[DFT-r2SCAN] BiGaTeO6 in P312: formation energy from the elements = -1.49 eV/atom
[DFT-r2SCAN] SrIr4Ge2 in P42/mnm: formation energy from the elements = -0.45 eV/atom
[DFT-PBEsol] Chevrel-phase Mo3S4: formation energy from the elements = -0.77 eV/atom
[r²SCAN+rVV10] Ba4Sn9Bi3 in R3m: formation energy from the elements = -0.54 eV/atom
[DFT-HSE06] Tl2CeCu2S4 in C2/m: formation energy from the elements = -0.91 eV/atom
[DFT-r2SCAN] lutetium cobalt oxide perovskite: formation energy from the elements = -2.59 eV/atom
[DFT-HSE06] MgZn4Se5 in I-4: formation energy from the elements = -0.98 eV/atom
[DFT-r2SCAN] Ba3Sc4O9 in R-3m: formation energy from the elements = -3.52 eV/atom
[DFT-r2SCAN] Fe6Ga2B in P-62m: formation energy from the elements = -0.14 eV/atom
[DFT-r2SCAN] Hf2CN in R-3m: formation energy from the elements = -1.58 eV/atom
[r²SCAN+rVV10] RbYP4O12 in C2/c: formation energy from the elements = -2.71 eV/atom
[DFT-r2SCAN] K2VF5 in P4/mmm: formation energy from the elements = -3.20 eV/atom
[DFT-r2SCAN] ZnTe6O13 in R-3: formation energy from the elements = -1.12 eV/atom
[r²SCAN+U] 2H-CuAlO2 in P63/mmc: formation energy from the elements = -2.38 eV/atom
[DFT-PBEsol] ZnAlPS in R3m: formation energy from the elements = -0.71 eV/atom
[DFT-r2SCAN] Ti2ZnO in Cmcm: formation energy from the elements = -1.48 eV/atom